First-principles data

HSE gives rhombohedral Ba₃Al₃SiGe₂H₃ in R3, No. 146 (remark: doubtful: it includes the strain energy of another functional's geometry) a ΔH_mix relative to BaAlGeH (P3m1) and BaAlSiH (P3m1) of -0.157 meV per atom.